Compound, Symmetry, Case, Functional, Remark, Result
C2H2Cl4, P2_1/c, -, rVV10, doubtful, harmonic mean of the directional hole effective masses 3.692 mₑ
CH3Cl, P2_1/c, -, HSE06+D3(BJ), "doubtful: the cells may differ in a second way, such as a distortion that only some of them made, so their differences needn't come from the stated change", harmonic mean of the directional hole effective masses 3.582 mₑ
BAl6P2As5, Imm2, "+1% (001) biaxial strain, out-of-plane dimension fixed", DFT (PBEsol), -, harmonic mean of the directional hole effective masses 0.274 mₑ; strain energy 2.255 meV per atom; average in-plane stress (tensile positive) 1.721 GPa
Lu2Ge2O5, P-3m1, -, r²SCAN+rVV10, -, harmonic mean of the directional hole effective masses 1.545 mₑ; median optical transition energy E_med 5.303 eV
NaAlSiS4, I-4, lattice parameters set to AgAlSiS4 values, DFT (r2SCAN), doubtful, harmonic mean of the directional hole effective masses 1.930 mₑ
LiNbRhIn, F-43m, -, rSCAN, -, harmonic mean of the directional hole effective masses 0.309 mₑ
Li2HPSe4, P1, -, PBEsol+D3(BJ), -, harmonic mean of the directional hole effective masses 1.218 mₑ
Sr2Ge3O8, C2/m, -, DFT (PBEsol), doubtful, harmonic mean of the directional hole effective masses 2.763 mₑ
MgO, Pm-3m, at 4 GPa, WC, -, harmonic mean of the directional hole effective masses 1.126 mₑ
montroydite (mercuric oxide), Pnma, -, v2-sregTM, -, harmonic mean of the directional hole effective masses 1.320 mₑ
C15H15N3O2, P-1, pressure: 4 GPa, vdW-DF-C09, -, harmonic mean of the directional hole effective masses 2.257 mₑ
ordered Mg0.4Zn0.6S0.4Se0.6, Imm2, "biaxial ε_∥ = +2%, (010) plane", DFT (PBEsol), -, harmonic mean of the directional hole effective masses 0.396 mₑ; strain energy 6.132 meV per atom; average in-plane stress (tensile positive) 2.172 GPa
C20H17N3O3, P1, pressure: 4 GPa, HSE06+D3, doubtful, harmonic mean of the directional hole effective masses 2.754 mₑ
ordered Sn0.5Ge0.5O2, Cmmm, "+2.4% (100) biaxial strain, out-of-plane dimension fixed", mBEEF, -, harmonic mean of the directional hole effective masses 1.521 mₑ; strain energy 15.54 meV per atom; average in-plane stress (tensile positive) 11.73 GPa
GeHfO3, Pm-3m, pressure: 9 GPa, hybrid DFT (HSE06), doubtful, harmonic mean of the directional hole effective masses 1.472 mₑ
InAl2As3, Cm, Cm order, DFT (r2SCAN), -, harmonic mean of the directional hole effective masses 0.213 mₑ; median optical transition energy E_med 4.515 eV; ΔE relative to the Cc configuration 10.35 meV per atom
Zr2Pt2GaBi, I-42d, "biaxial ε_∥ = -1%, (110) plane", DFT (r2SCAN), -, harmonic mean of the directional hole effective masses 0.475 mₑ; strain energy 3.178 meV per atom; average in-plane stress (tensile positive) -2.434 GPa
GeHf4C4Sn, I-4, -, MGGAC, -, harmonic mean of the directional hole effective masses 1.401 mₑ
MnCr2TiSe6, R3, -, DFT (r2SCAN), doubtful: the gap is so narrow that the bands may be inverted, harmonic mean of the directional hole effective masses 0.332 mₑ
Li3VO4, P2/c, -, DFT (PBEsol), -, harmonic mean of the directional hole effective masses 1.341 mₑ
Ge2Bi2Se5, Cm, -, DFT (PBEsol), doubtful: the gap is so narrow that the bands may be inverted, harmonic mean of the directional hole effective masses 0.216 mₑ
KScS2, C2, lattice parameters set to KAlS2 values, hybrid DFT (HSE06), doubtful, harmonic mean of the directional hole effective masses 1.937 mₑ
pyrite-type GeN2, -, "+1% (001) biaxial strain, out-of-plane dimension fixed", DFT (PBEsol), -, harmonic mean of the directional hole effective masses 0.520 mₑ; strain energy 3.096 meV per atom; average in-plane stress (tensile positive) 6.043 GPa
C9Fe3O9Te2, P-1, -, DFT (LDA), doubtful, harmonic mean of the directional hole effective masses 3.974 mₑ